According to r²SCAN, C2/m β-Ga2O3 with 8.33% Zr-for-Ga substitution (3.2×10²¹ dopants per cm³) (periodic neutral impurity centers, 6 O in the first coordination shell, pristine r2SCAN lattice vectors, non-SOC calculation) (remark: the same calculation in HSE06 missed its lab check) has a rise of the absorption edge (undoped host with as many electrons in rigid bands) of 1.910 eV, an optical effective mass (undoped host with as many electrons in rigid bands) of 0.593 m_e and a unscreened plasma energy (undoped host with as many electrons in rigid bands) of 2.72 eV.
According to ωB97M-V//ωB97X-D3(BJ), the gas-phase dissociative ionization e⁻ + Mo(CO)(CNMe) → Mo(CNMe)⁺ + CO + 2 e⁻ (CNMe: methyl isocyanide) (remark: not checked against measurements; a ground state's spin is unsure) has a thermochemical threshold energy at 0 K of 6.47 eV.
At the r²SCAN level, P on the Ga site in 3C-GaP (lowest-energy structure taken separately for each charge) (remark: not checked against measurements) shows a relaxation volume (charge +1, Fermi level at the valence band top) of 0.8 Å³, a relaxation volume (charge +1, Fermi level at the conduction band bottom) of -2.2 Å³, a slope of the formation energy with tensile biaxial strain in the (001) plane (charge +1, Fermi level at the valence band top) of -5 meV/%, a slope of the formation energy with tensile strain under uniaxial stress along [110] (charge +1, Fermi level at the valence band top, minimum over orientations) of -30 meV/% and a slope of the formation energy with tensile strain under uniaxial stress along [110] (charge +1, Fermi level at the valence band top, maximum over orientations) of 25 meV/%.
At the ωB97M-V//ωB97X-D3(BJ) level, gaseous Sn(NMe2)⁺ (cation of: (dimethylamido)tin) shows a ground-state spin multiplicity of 1.
According to LAK on r2SCAN+rVV10 geometries, 2H-stacked MoSe2 (P63/mmc) in which tantalum substitutes for 2% of the molybdenum atoms (impurity density 3.2×10²⁰ cm⁻³) (layered bulk, periodic dopants (q = 0), undoped r2SCAN+rVV10 cell, w/o SOC) (remark: not checked against measurements) has a Fermi level below the valence band edge (undoped host with as many holes in jellium) of 0.182 eV.
According to harmonic transition-state theory on r2SCAN+rVV10//rev-vdW-DF2, the reaction CHCO* → CHC* + O* on Ru(0001) precovered with 11.8 O per nm² (1.02 nm² cell) (remark: the same calculation in rev-vdW-DF2 missed its lab check on clean surfaces' barriers; an adsorbed state may be short-lived) has a log10 of the forward rate constant in s⁻¹ (200 °C) of -13.8, a log10 of the forward rate constant in s⁻¹ (300 °C) of -9.4 and a log10 of the forward rate constant in s⁻¹ (400 °C) of -6.2.
According to rev-vdW-DF2, the conversion of adsorbed CH3CH2OH and adsorbed chlorine into adsorbed CH3CH2O and adsorbed HCl on Co(0001) (remark: not checked against measurements) has a reaction energy (each species adsorbed separately) of 0.98 eV.
At the harmonic transition-state theory on rev-vdW-DF2 level, the surface reaction N2H4(ads) → 2 NH2(ads) on Mo(110) with 2.3 preadsorbed Cp ligands per nm² (1.75 nm² of surface per periodic cell) (remark: this method missed its lab check on clean surfaces' barriers) shows a log10 of the forward rate constant in s⁻¹ (200 °C) of 11.8, a log10 of the forward rate constant in s⁻¹ (300 °C) of 12.1, a log10 of the forward rate constant in s⁻¹ (400 °C) of 12.3 and a log10 of the backward rate constant in s⁻¹ (300 °C, per site at unit coverages) of -13.1.